monoclinic zirconium(IV) oxide (P21/c, no. 14), Zn substitutional on Zr (ZnZr), charge -1, spin 1/2, about C1 symmetry, nucleus: O with 3 Zr at 2.07 to 2.18 Å, 2.39 Å from the atom with the most spin by DFT-HSE06 (remark: this charge is never the stable one) -> site-projected net spin of p character (PAW sphere) 0.143 electrons
amorphous In2O3, O atom (bonded to 4 In; 3.79 Å from the defect) at two interstitial H from a split H2 (charge 0; as one H on metal and a hydroxyl; the metals nearest to either H are In at 1.7 Å, In at 2.7 Å, In at 2.8 Å, In at 2.9 Å and In at 3.2 Å) by LAK on r2SCAN geometries (remark: such values missed their lab check; a learned potential made the glass; includes a lasting rearrangement of the glass; the sign means little, as η is near 1) -> ¹⁷O NMR quadrupolar coupling parameter C_Q -2.28 MHz
non-crystalline In–Ga–Zn oxide with [In]:[Ga]:[Zn] = 2:1:1, Ga atom (bonded to 4 O; 2.71 Å from the defect) at an O vacancy (charge +2; the missing O was bonded to 2 Ga and 1 Zn; nearest metals Ga at 1.8 Å, Zn at 1.9 Å, Ga at 2.7 Å, Ga at 2.7 Å and Ga at 3.4 Å) by DFT-r2SCAN (remark: such values missed their lab check; a learned potential made the glass) -> quadrupole interaction constant C_Q of the ⁷¹Ga nucleus 20.9 MHz, EFG asymmetry parameter η 0.44
Ru(0001), with a full layer of H in fcc hollows, Si atom (bonded to H and 2 Cl, and to 3 Ru of the surface) of intact adsorbed SiCl2, coverage 0.99 per nm² by PBEsol ΔSCF on r2SCAN+rVV10 geometries (remark: its lab check passed, but had no case like this; a bond of the surface opens) -> binding energy of the Si 2p3/2 photoemission line (zero at the Fermi level, calibrated using one measured line) 100.92 eV